Calculated properties

Calculations on Cs4KSnWO3F9 in Pm with HSE06 hybrid DFT yield a calculated minimum direct energy gap of 5.47 eV and a calculated energy gap including spin-orbit interaction of 5.46 eV. With r2SCAN+rVV10, we obtain for thallium metaborate (TlBO2) in Pnma a formation energy per atom of -1.92 eV/atom. With HSE06 hybrid DFT, we obtain for CuSc15O16(SeO3)8 in P1 a calculated energy gap including spin-orbit interaction of 2.71 eV. Calculations on Nb4WSb4O19 in Cc with r2SCAN meta-GGA yield a net magnetic moment μ of 0.00 μB per atom. With r2SCAN+rVV10, we obtain for LiB28N28 in P2/m a rigidity modulus of 100 GPa and a Young's modulus E of 245 GPa. Calculations on CaSiAs2 in I-42d with HSEsol yield a calculated band gap of 1.47 eV. Calculations on K2ZnH4 in Pnma with HSE06 hybrid DFT yield a calculated band gap of 5.26 eV. With r2SCAN+rVV10, we obtain for Mg3Se2S in P-3m1 a mass per unit volume of 3.78 g cm⁻³, a signed distance to the hull of all other phases (positive above) of 12 meV/atom and an E_coh per atom of 3.85 eV/atom. Calculations on CsNa3Li12Ge4O16 in I4/m with r2SCAN meta-GGA yield a K0 of 72 GPa. Calculations on Ni5OF8 in P-1 with r2SCAN+U yield an average volume per atom of 11.0 Å³/atom. With r2SCAN meta-GGA, we obtain for Ir2BeSi in P2_1 a rigidity modulus of 102 GPa and a Young's modulus E of 269 GPa. With r2SCAN meta-GGA, we obtain for Hf3BOTe in Pmma a mass per unit volume of 11.91 g cm⁻³, an E_coh per atom of 6.36 eV/atom and a density of states at the Fermi level of 0.301 per eV per atom. With r2SCAN+rVV10, we obtain for Zn2PdRe2TeO14 in P-31c an average volume per atom of 13.1 Å³/atom. Calculations on HfSnCl2F4 in Cm with optB86b-vdW yield a mass per unit volume of 4.75 g cm⁻³ and a signed distance to the hull of all other phases (positive above) of 120 meV/atom. Calculations on Hf10Ga7 in P-31m with r2SCAN meta-GGA yield a formation energy per atom of -0.49 eV/atom. Calculations on W4Al in I4/m with r2SCAN meta-GGA yield a mass per unit volume of 16.18 g cm⁻³, a signed distance to the hull of all other phases (positive above) of 61 meV/atom, an E_coh per atom of 7.10 eV/atom and a density of states at the Fermi level of 0.44 per eV per atom.